First-principles data

1. RbAu3S2 (P-3m1): WC calculated band gap E_g 2.04 eV
2. Mo₄O₁₆Pb₃Sn (R3): DD-RSH-CAM calculated band gap E_g 5.51 eV
3. MgSe (R3m): HSE12 calculated band gap E_g 3.96 eV; vs experiment: MgSe (zinc blende, F-43m): band gap 4.05 eV (300 K)
4. CHf₃N₃Zr (Pm3̄m): HSE12s calculated band gap E_g 0.00 eV
5. Ge₂IrPt₅Si (Amm2): OFR2 calculated band gap E_g 0.00 eV
6. TeOS (P21/m): HSE12 calculated band gap E_g 2.59 eV
7. Ca₂CuPd₃ (R3̄m): DFT (r2SCAN) calculated band gap E_g 0.00 eV
8. Ca2In3GaTe8 (Pm), +3.6% biaxial strain in the (010) plane: DFT (r2SCAN) calculated band gap E_g 1.14 eV
9. F₆LiRbZn (P312), keeping the RbLiHgF₆ lattice: WC (remark: doubtful: a missing or small moment may come from starting with too little spin, or none) calculated band gap E_g 0.00 eV
10. B₂PbS₃Se (C2): DFT (r2SCAN) calculated band gap E_g 2.37 eV
11. LuPdCuSn (F-43m): DFT (PBEsol) calculated band gap E_g 0.00 eV
12. AlNbO₆Pb₂ (Fm3̄m), sheared by +2.4% between the [001] and [110] axes: hybrid DFT (HSE06) calculated band gap E_g 3.49 eV